At the DFT-PBEsol level, the Al solute atom at the (111) surface of iridium in Fm-3m (close-packed B step (triangular riser) of the non-reconstructed (332) vicinal face, 12.5 Å terrace width, Al line density 1 per 8.1 Å of step, reference state: Al dopant in a topmost-layer Ir site midway across the terrace) (remark: not checked against measurements) shows an E_site (solute replacing Ir at the step edge) of -0.50 eV, a relative energy of the solute on a first-layer Ir lattice site at the base of the step of 0.47 eV, a site energy as a step-attached adatom (extra Ir atom referenced to the bulk) of -0.06 eV and a terrace adatom site energy E_site (bulk reference for the extra host Ir atom) of 0.84 eV.